Relaxed structures from a DFT study of CH3CH2CH2CH3 adsorbed on Al/Cu-terminated θ-CuAl2(101)

They can include metastable forms and reference structures, such as a clean host or a free molecule. Learned potentials proposed many of the starting structures, and made any amorphous part.

A slab (Al48C4Cu24H10), relaxed in rev-vdW-DF2 with the first 30 atoms held:
86
Lattice="12.0884 0 0 -3.0221 11.6434 0 0 0 25" pbc="T T F"
Al 3.979 2.763 6
Al 10.023 2.763 6
Al 0.957 6.644 6
Al 7.001 6.644 6
Al -2.065 10.525 6
Al 3.979 10.525 6
Cu 0 1.254 6.348
Cu 6.044 1.254 6.348
Cu 3.022 5.135 6.348
Cu 9.066 5.135 6.348
Cu 0 9.016 6.348
Cu 6.044 9.016 6.348
Al 0.957 3.626 6.696
Al 7.001 3.626 6.696
Al 3.979 7.507 6.696
Al 10.023 7.507 6.696
Al 0.957 11.388 6.696
Al 7.001 11.388 6.696
Al 2.065 1.235 7.896
Al 8.11 1.235 7.896
Al -0.957 5.116 7.896
Al 5.088 5.116 7.896
Al 2.065 8.997 7.896
Al 8.11 8.997 7.896
Cu 3.022 3.607 8.244
Cu 9.066 3.607 8.244
Cu 0 7.488 8.244
Cu 6.044 7.488 8.244
Cu 3.022 11.369 8.244
Cu 9.066 11.369 8.244
Al 5.072 2.083 8.591
Al 11.114 2.083 8.59
Al 2.047 5.963 8.591
Al 8.093 5.964 8.589
Al -0.972 9.845 8.592
Al 5.073 9.846 8.591
Al 0.968 3.563 9.756
Al 7.013 3.565 9.757
Al 3.989 7.448 9.751
Al 10.031 7.448 9.755
Al 0.967 11.33 9.755
Al 7.013 11.328 9.758
Cu 3.01 2.042 10.148
Cu 9.053 2.042 10.149
Cu 6.032 5.923 10.146
Cu 3.011 9.805 10.146
Cu 9.054 9.805 10.149
Cu -0.013 5.925 10.152
Al 0.967 0.493 10.506
Al 7.009 0.494 10.507
Al 3.991 4.371 10.508
Al 10.031 4.373 10.504
Al 0.965 8.258 10.51
Al 7.009 8.257 10.505
Al 2.032 5.879 11.638
Al 8.066 5.876 11.65
Al 5.045 1.994 11.654
Al 11.089 1.993 11.652
Al -0.998 9.759 11.653
Al 5.045 9.757 11.655
Cu 3.045 0.425 12.035
Cu 9.088 0.424 12.034
Cu 0.024 4.303 12.029
Cu 6.068 4.307 12.033
Cu 3.047 8.189 12.031
Cu 9.086 8.189 12.032
Al 1.663 2.513 12.346
Al 7.709 2.519 12.347
Al -1.369 6.395 12.339
Al 4.699 6.411 12.335
Al 1.674 10.291 12.341
Al 7.71 10.283 12.347
H 1.101 5.708 14.56
H 0.266 8.139 14.628
H 3.527 5.137 15.013
H 2.676 7.583 15.107
H 2.444 3.828 15.536
C 1.531 5.815 15.577
C 0.678 8.21 15.65
C 2.724 4.876 15.725
C 1.879 7.283 15.814
H 0.946 9.264 15.825
H 0.726 5.511 16.269
H -0.131 7.946 16.349
H 3.153 4.933 16.738
H 2.308 7.398 16.825

A slab (Al48C4Cu24H10), relaxed in rev-vdW-DF2 with the first 30 atoms held:
86
Lattice="12.0884 0 0 -3.0221 11.6434 0 0 0 25" pbc="T T F"
Al 3.979 2.763 6
Al 10.023 2.763 6
Al 0.957 6.644 6
Al 7.001 6.644 6
Al -2.065 10.525 6
Al 3.979 10.525 6
Cu 0 1.254 6.348
Cu 6.044 1.254 6.348
Cu 3.022 5.135 6.348
Cu 9.066 5.135 6.348
Cu 0 9.016 6.348
Cu 6.044 9.016 6.348
Al 0.957 3.626 6.696
Al 7.001 3.626 6.696
Al 3.979 7.507 6.696
Al 10.023 7.507 6.696
Al 0.957 11.388 6.696
Al 7.001 11.388 6.696
Al 2.065 1.235 7.896
Al 8.11 1.235 7.896
Al -0.957 5.116 7.896
Al 5.088 5.116 7.896
Al 2.065 8.997 7.896
Al 8.11 8.997 7.896
Cu 3.022 3.607 8.244
Cu 9.066 3.607 8.244
Cu 0 7.488 8.244
Cu 6.044 7.488 8.244
Cu 3.022 11.369 8.244
Cu 9.066 11.369 8.244
Al 5.069 2.082 8.59
Al 11.115 2.082 8.591
Al 2.051 5.965 8.591
Al 8.092 5.963 8.592
Al -0.973 9.845 8.591
Al 5.07 9.845 8.591
Al 0.969 3.565 9.755
Al 7.009 3.565 9.754
Al 3.99 7.447 9.758
Al 10.032 7.45 9.751
Al 0.967 11.328 9.758
Al 7.012 11.326 9.757
Cu 3.008 2.042 10.15
Cu 9.052 2.043 10.149
Cu -0.012 5.924 10.145
Cu 6.031 5.923 10.149
Cu 3.008 9.804 10.149
Cu 9.053 9.805 10.149
Al 0.968 0.49 10.507
Al 7.007 0.492 10.503
Al 3.986 4.374 10.507
Al 10.032 4.376 10.509
Al 0.965 8.256 10.506
Al 7.009 8.256 10.507
Al 11.094 1.995 11.637
Al 8.07 5.878 11.649
Al 5.043 1.993 11.653
Al 2.023 5.877 11.652
Al -1 9.755 11.655
Al 5.044 9.756 11.652
Cu 3.043 0.423 12.035
Cu 9.088 0.423 12.03
Cu 0.025 4.308 12.029
Cu 6.066 4.306 12.032
Cu 3.044 8.187 12.033
Cu 9.086 8.187 12.034
Al 1.663 2.517 12.348
Al 7.698 2.509 12.338
Al -1.341 6.42 12.332
Al 4.688 6.401 12.346
Al 1.666 10.282 12.346
Al 7.707 10.278 12.348
H 9.633 4.007 14.306
H 10.666 1.665 14.747
H 7.37 4.664 15.244
H 8.464 6.063 15.166
C 9.481 4.139 15.397
H 8.384 2.293 15.628
C 8.307 5.083 15.644
C 10.494 1.84 15.823
H 10.416 4.594 15.769
C 9.298 2.764 16.039
H 11.415 2.28 16.237
H 10.343 0.859 16.296
H 8.161 5.256 16.722
H 9.113 2.891 17.12

A slab (Al48C4Cu24H10), relaxed in rev-vdW-DF2 with the first 30 atoms held:
86
Lattice="12.0884 0 0 -3.0221 11.6434 0 0 0 25" pbc="T T F"
Al 3.979 2.763 6
Al 10.023 2.763 6
Al 0.957 6.644 6
Al 7.001 6.644 6
Al -2.065 10.525 6
Al 3.979 10.525 6
Cu 0 1.254 6.348
Cu 6.044 1.254 6.348
Cu 3.022 5.135 6.348
Cu 9.066 5.135 6.348
Cu 0 9.016 6.348
Cu 6.044 9.016 6.348
Al 0.957 3.626 6.696
Al 7.001 3.626 6.696
Al 3.979 7.507 6.696
Al 10.023 7.507 6.696
Al 0.957 11.388 6.696
Al 7.001 11.388 6.696
Al 2.065 1.235 7.896
Al 8.11 1.235 7.896
Al -0.957 5.116 7.896
Al 5.088 5.116 7.896
Al 2.065 8.997 7.896
Al 8.11 8.997 7.896
Cu 3.022 3.607 8.244
Cu 9.066 3.607 8.244
Cu 0 7.488 8.244
Cu 6.044 7.488 8.244
Cu 3.022 11.369 8.244
Cu 9.066 11.369 8.244
Al 5.071 2.082 8.592
Al 11.113 2.082 8.589
Al 2.049 5.964 8.591
Al 8.095 5.965 8.591
Al -0.973 9.846 8.591
Al 5.071 9.846 8.591
Al 0.965 3.564 9.755
Al 7.013 3.566 9.755
Al 3.989 7.448 9.754
Al 10.034 7.447 9.759
Al 0.967 11.327 9.759
Al 7.012 11.328 9.758
Cu 9.054 2.042 10.148
Cu -0.014 5.924 10.148
Cu 6.034 5.924 10.145
Cu 3.01 9.805 10.148
Cu 9.053 9.804 10.149
Cu 3.009 2.043 10.151
Al 0.965 0.491 10.504
Al 7.012 0.491 10.507
Al 3.991 4.374 10.509
Al 10.032 4.375 10.506
Al 0.966 8.257 10.507
Al 7.01 8.256 10.506
Al 5.05 1.994 11.645
Al 11.088 1.994 11.649
Al 2.029 5.878 11.639
Al 8.068 5.877 11.654
Al -0.999 9.757 11.652
Al 5.045 9.755 11.654
Cu 3.045 0.425 12.034
Cu 9.088 0.423 12.033
Cu 0.024 4.306 12.03
Cu 6.07 4.308 12.03
Cu 3.044 8.188 12.033
Cu 9.089 8.187 12.034
Al 1.65 2.506 12.343
Al 7.713 2.521 12.343
Al -1.355 6.4 12.347
Al 4.702 6.415 12.337
Al 1.667 10.282 12.348
Al 7.71 10.28 12.346
H 3.495 3.85 14.289
H 2.07 5.99 14.755
H 4.903 1.968 15.158
H 5.791 3.503 15.292
C 3.626 3.728 15.384
H 4.435 5.714 15.626
C 4.909 2.951 15.657
H 2.753 3.146 15.73
C 2.281 5.847 15.828
C 3.602 5.111 16.034
H 1.439 5.277 16.253
H 2.289 6.842 16.296
H 5.044 2.778 16.736
H 3.806 5.006 17.115

A slab (Al48C4Cu24H10), relaxed in rev-vdW-DF2 with the first 30 atoms held:
86
Lattice="12.0884 0 0 -3.0221 11.6434 0 0 0 25" pbc="T T F"
Al 3.979 2.763 6
Al 10.023 2.763 6
Al 0.957 6.644 6
Al 7.001 6.644 6
Al -2.065 10.525 6
Al 3.979 10.525 6
Cu 0 1.254 6.348
Cu 6.044 1.254 6.348
Cu 3.022 5.135 6.348
Cu 9.066 5.135 6.348
Cu 0 9.016 6.348
Cu 6.044 9.016 6.348
Al 0.957 3.626 6.696
Al 7.001 3.626 6.696
Al 3.979 7.507 6.696
Al 10.023 7.507 6.696
Al 0.957 11.388 6.696
Al 7.001 11.388 6.696
Al 2.065 1.235 7.896
Al 8.11 1.235 7.896
Al -0.957 5.116 7.896
Al 5.088 5.116 7.896
Al 2.065 8.997 7.896
Al 8.11 8.997 7.896
Cu 3.022 3.607 8.244
Cu 9.066 3.607 8.244
Cu 0 7.488 8.244
Cu 6.044 7.488 8.244
Cu 3.022 11.369 8.244
Cu 9.066 11.369 8.244
Al 5.071 2.083 8.591
Al 11.115 2.083 8.591
Al 2.046 5.963 8.589
Al 8.093 5.963 8.591
Al -0.972 9.846 8.591
Al 5.071 9.845 8.591
Al 0.967 3.566 9.758
Al 7.012 3.564 9.757
Al 3.987 7.446 9.753
Al 10.035 7.447 9.756
Al 0.967 11.328 9.758
Al 7.011 11.331 9.753
Cu 3.009 2.042 10.149
Cu 9.053 2.043 10.149
Cu -0.013 5.923 10.149
Cu 6.03 5.924 10.15
Cu 3.008 9.806 10.149
Cu 9.055 9.805 10.146
Al 0.965 0.494 10.506
Al 7.008 0.496 10.507
Al 3.985 4.372 10.503
Al 10.035 4.372 10.506
Al 0.964 8.256 10.505
Al 7.013 8.256 10.508
Al 8.073 5.874 11.639
Al 5.051 9.76 11.639
Al 5.044 1.995 11.653
Al 11.089 1.993 11.653
Al 2.02 5.875 11.651
Al -0.998 9.759 11.652
Cu 3.044 0.425 12.034
Cu 9.087 0.426 12.033
Cu 0.022 4.305 12.034
Cu 6.065 4.305 12.031
Cu 3.044 8.188 12.029
Cu 9.093 8.189 12.029
Al 1.666 2.519 12.346
Al 7.709 2.519 12.348
Al -1.357 6.399 12.346
Al 4.672 6.389 12.337
Al 1.665 10.283 12.346
Al 7.721 10.296 12.338
H 6.708 7.724 14.272
H 4.732 9.363 14.716
H 8.356 6.038 15.132
H 6.713 5.363 15.192
C 6.781 7.536 15.363
C 7.367 6.148 15.604
H 4.703 6.985 15.568
H 7.472 8.308 15.747
C 4.844 9.135 15.79
C 5.402 7.729 15.993
H 5.516 9.896 16.219
H 3.855 9.254 16.255
H 7.487 5.952 16.681
H 5.463 7.504 17.073

A slab (Al48C4Cu24H10), relaxed in rev-vdW-DF2 with the first 30 atoms held:
86
Lattice="12.0884 0 0 -3.0221 11.6434 0 0 0 25" pbc="T T F"
Al 3.979 2.763 6
Al 10.023 2.763 6
Al 0.957 6.644 6
Al 7.001 6.644 6
Al -2.065 10.525 6
Al 3.979 10.525 6
Cu 0 1.254 6.348
Cu 6.044 1.254 6.348
Cu 3.022 5.135 6.348
Cu 9.066 5.135 6.348
Cu 0 9.016 6.348
Cu 6.044 9.016 6.348
Al 0.957 3.626 6.696
Al 7.001 3.626 6.696
Al 3.979 7.507 6.696
Al 10.023 7.507 6.696
Al 0.957 11.388 6.696
Al 7.001 11.388 6.696
Al 2.065 1.235 7.896
Al 8.11 1.235 7.896
Al -0.957 5.116 7.896
Al 5.088 5.116 7.896
Al 2.065 8.997 7.896
Al 8.11 8.997 7.896
Cu 3.022 3.607 8.244
Cu 9.066 3.607 8.244
Cu 0 7.488 8.244
Cu 6.044 7.488 8.244
Cu 3.022 11.369 8.244
Cu 9.066 11.369 8.244
Al 5.071 2.083 8.591
Al 11.114 2.082 8.59
Al 2.048 5.963 8.591
Al 8.093 5.964 8.589
Al -0.973 9.845 8.592
Al 5.073 9.847 8.591
Al 0.967 3.564 9.755
Al 7.012 3.566 9.758
Al 3.989 7.449 9.752
Al 10.031 7.448 9.755
Al 0.966 11.33 9.754
Al 7.012 11.329 9.758
Cu 3.01 2.042 10.149
Cu 9.053 2.042 10.149
Cu 6.032 5.923 10.146
Cu 3.01 9.805 10.146
Cu 9.053 9.806 10.148
Cu -0.014 5.926 10.151
Al 0.966 0.494 10.506
Al 7.009 0.494 10.507
Al 3.992 4.371 10.507
Al 10.029 4.373 10.503
Al 0.964 8.259 10.511
Al 7.009 8.258 10.505
Al 2.033 5.879 11.634
Al 8.065 5.877 11.65
Al 5.044 1.994 11.655
Al 11.089 1.994 11.652
Al -0.999 9.761 11.652
Al 5.045 9.758 11.654
Cu 3.043 0.426 12.035
Cu 9.088 0.425 12.034
Cu 0.022 4.305 12.027
Cu 6.067 4.306 12.033
Cu 3.046 8.19 12.031
Cu 9.086 8.19 12.033
Al 1.664 2.518 12.347
Al 7.709 2.519 12.347
Al -1.372 6.393 12.338
Al 4.697 6.411 12.334
Al 1.675 10.295 12.339
Al 7.711 10.284 12.347
H 1.202 5.822 14.532
H 0.293 8.226 14.6
H 3.623 5.297 15.082
H 2.716 7.724 15.123
H 2.54 3.964 15.539
C 1.594 5.935 15.563
C 0.694 8.313 15.625
C 2.794 5.014 15.753
C 1.909 7.408 15.811
H 0.942 9.372 15.794
H 0.768 5.618 16.225
H -0.117 8.042 16.318
H 3.175 5.064 16.785
H 2.313 7.529 16.832
